HISS run on CrPtF₆ in #2, AFM, alternating (010) planes (remark: doubtful: it includes the strain energy of another functional's geometry) finished: energy difference ΔE relative to the ferromagnetically initialised solution = -1.01 meV per Cr atom
mBEEF run on PdCrSe₄ in #10, spin-paired calculation (remark: doubtful: it includes the strain energy of another functional's geometry) finished: energy difference ΔE relative to the ferromagnetically initialised solution = 1710 meV per Cr atom
PBEsol+U run on SrCrF4 in I4/mcm, spins alternating (101) planes (remark: doubtful: it includes the strain energy of another functional's geometry) finished: energy difference ΔE relative to the ferromagnetically initialised solution = 0.04 meV per Cr atom
OFR2 run on YLuCr₂O₈ in #119, AFM, alternating (001) planes (remark: doubtful: it includes the strain energy of another functional's geometry) finished: energy difference ΔE relative to the ferromagnetically initialised solution = 39.00 meV per Cr atom
r2SCAN-L run on CrPt5P in P4/mmm, spins alternating (100) planes (remark: doubtful: it includes the strain energy of another functional's geometry) finished: energy difference ΔE relative to the ferromagnetically initialised solution = 108.1 meV per Cr atom
rSCAN run on BaAgCrTe₃ in #11, spin-paired calculation (remark: doubtful: it includes the strain energy of another functional's geometry) finished: energy difference ΔE relative to the ferromagnetically initialised solution = 2393 meV per Cr atom
hybrid DFT (HSE06) run on CrPd₈ in #139, spin-paired calculation (remark: doubtful: it includes the strain energy of another functional's geometry) finished: energy difference ΔE relative to the ferromagnetically initialised solution = 2316 meV per Cr atom
hybrid DFT (HSE06) run on BaSrCrNbO₆ in #216, AFM, alternating (001) planes (remark: doubtful: it includes the strain energy of another functional's geometry) finished: energy difference ΔE relative to the ferromagnetically initialised solution = -22.40 meV per Cr atom
rev-vdW-DF2 run on W2CrTe4Se2 in P3m1, spins alternating (0001) planes (remark: doubtful: the cells may differ in a second way, such as a distortion that only some of them made, so their differences needn't come from the stated change) finished: energy difference ΔE relative to the ferromagnetically initialised solution = -0.16 meV per Cr atom
mBEEF run on Hf₃Cr₂In₃ in #71, spin-paired calculation (remark: doubtful: it includes the strain energy of another functional's geometry) finished: energy difference ΔE relative to the ferromagnetically initialised solution = 542.6 meV per Cr atom
vdW-DF-cx run on CrAl4 in I4/m, spins alternating (110) planes (remark: doubtful: it includes the strain energy of another functional's geometry) finished: energy difference ΔE relative to the ferromagnetically initialised solution = 15.89 meV per Cr atom
hybrid DFT (HSE06) run on Cr3Te2Se2 in C2/m, no spin (remark: doubtful: it includes the strain energy of another functional's geometry) finished: energy difference ΔE relative to the ferromagnetically initialised solution = 2188 meV per Cr atom